First-principles data

Compound; Symmetry; System; Functional; Surface energy per unit area [J m-2]
WFeP8; P-31c; (0001) surface plane, top layer half a plane of Fe, then P; DFT (r2SCAN); 1.40
Mg3Pd4Ga; I4/mmm; (114) surface plane, top layer Mg3Pd4Ga, then Mg3Pd4Ga; DFT (r2SCAN); 1.15
Rb2Cu2TiS4; P42/mcm; (100) surface plane, top layer half a plane of Cu, then Rb; DFT (r2SCAN); 0.46
Sc5ZrNi4; P4/mmm; (101) surface plane, top layer Ni, then Sc and Ni; DFT (r2SCAN); 1.82